Formula	Space group	Case	Method	Result
Mo2Se3Te	#6	tungsten at the molybdenum position (next to 2 Mo, 5 Se and 1 Te), substitution level 1/8	DFT-LDA	near-Fermi-level density of states (DOS, window half-width ≈ 0.4 eV) 0.320 states/eV per atom
Hf2TiSe2Te4	-	neutral missing tellurium atom (next to 1 Hf and 2 Ti) in a sheet, 27-atom supercell	DFT-LDA	near-Fermi-level density of states (DOS, window half-width ≈ 0.4 eV) 0.431 states/eV per atom
HfNb2B4	Immm	C substituting for B (9-fold site), 1 in 20	r2SCAN+SOC	near-Fermi-level density of states (DOS, window half-width ≈ 0.4 eV) 0.189 states/eV per atom
LiLaGe2	#62	-	OFR2	near-Fermi-level density of states (DOS, window half-width ≈ 0.4 eV) 0.277 states/eV per atom
Ti4AuN3	P63/mmc	B substituting for N (site 2 of 2), 16.7% B	AM05	near-Fermi-level density of states (DOS, window half-width ≈ 0.4 eV) 0.530 states/eV per atom
MgYZn4	P6/mmm	-	LDA (VWN)	near-Fermi-level density of states (DOS, window half-width ≈ 0.4 eV) 0.488 states/eV per atom
Sc2RhGa8	#65	tantalum at the scandium position, substitution level 1/6	DFT-LDA	near-Fermi-level density of states (DOS, window half-width ≈ 0.4 eV) 0.339 states/eV per atom
MoPtNi4	F-43m	Cu substituting for Ni, 1 in 16	HSE06 hybrid DFT	near-Fermi-level density of states (DOS, window half-width ≈ 0.4 eV) 0.562 states/eV per atom
AuCuInSn3	P3m1	neutral In vacancy (next to 1 Au, 1 Cu and 6 Sn), 36-atom cell	r2SCAN+SOC	near-Fermi-level density of states (DOS, window half-width ≈ 0.4 eV) 0.386 states/eV per atom
Cu2Cr3SbS8	R-3m	Zn substituting for Cu, 1 in 4	DFT (PBEsol)	near-Fermi-level density of states (DOS, window half-width ≈ 0.4 eV) 0.305 states/eV per atom; spin polarisation near the Fermi level 50.81 %; total spin moment per cell 16.39 μ_B; maximum local spin moment 2.604 μ_B
Ca6Cu2Au	#162	-	OFR2	near-Fermi-level density of states (DOS, window half-width ≈ 0.4 eV) 0.646 states/eV per atom
Sc2Te	#139	-	r2SCAN meta-GGA	near-Fermi-level density of states (DOS, window half-width ≈ 0.4 eV) 0.854 states/eV per atom
α′-Ag3In	-	ruthenium at the silver position, substitution level 1/24	DFT (PBEsol)	near-Fermi-level density of states (DOS, window half-width ≈ 0.4 eV) 0.366 states/eV per atom
TiMo2SiC4	#156	neutral oxygen interstitial, 32-atom supercell	r2SCAN meta-GGA	near-Fermi-level density of states (DOS, window half-width ≈ 0.4 eV) 0.262 states/eV per atom
NiNb2S6	C2/m	neutral Nb interstitial, 27-atom cell	r2SCAN+rVV10	near-Fermi-level density of states (DOS, window half-width ≈ 0.4 eV) 0.287 states/eV per atom
Ba4CuPt7	#35	closely spaced impurity pair	r2SCAN meta-GGA	near-Fermi-level density of states (DOS, window half-width ≈ 0.4 eV) 0.421 states/eV per atom; pair interaction energy E_int (negative values indicate attraction) 0.111 eV
La12In3Al	#123	neutral missing lanthanum atom (site 5 of 5), 32-atom supercell	r2SCAN meta-GGA	near-Fermi-level density of states (DOS, window half-width ≈ 0.4 eV) 1.175 states/eV per atom
YCu2Sb2S2O4	I4/mmm	neutral Cu vacancy, 44-atom cell	rVV10	near-Fermi-level density of states (DOS, window half-width ≈ 0.4 eV) 0.375 states/eV per atom
Ba2Mg4Sn3Sb	P-4m2	neutral Sb vacancy, 40-atom cell	r2SCAN meta-GGA	near-Fermi-level density of states (DOS, window half-width ≈ 0.4 eV) 0.212 states/eV per atom
TiPt12Sn3	P4/mmm	neutral Sn-on-Pt antisite (site 2 of 5), 32-atom cell	r2SCAN meta-GGA	near-Fermi-level density of states (DOS, window half-width ≈ 0.4 eV) 0.486 states/eV per atom
Cu2SnTe3	#8	bismuth at the copper position, substitution level 1/10	DFT (PBEsol)	near-Fermi-level density of states (DOS, window half-width ≈ 0.4 eV) 0.391 states/eV per atom
Hf4Zr4C7N	#8	neutral missing hafnium atom (site 3 of 4), 48-atom supercell	BEEF-vdW	near-Fermi-level density of states (DOS, window half-width ≈ 0.4 eV) 0.282 states/eV per atom
Nb3B2	#127	nitrogen at the boron position, substitution level 1/12	r2SCAN meta-GGA	near-Fermi-level density of states (DOS, window half-width ≈ 0.4 eV) 0.274 states/eV per atom
Sr7CaMg2Zn6	Fmm2	-	DFT (PBEsol)	near-Fermi-level density of states (DOS, window half-width ≈ 0.4 eV) 0.755 states/eV per atom; ΔE_mix vs. I4/mmm Sr4MgZn3 and I4/mmm Ca4MgZn3 3.786 meV atom⁻¹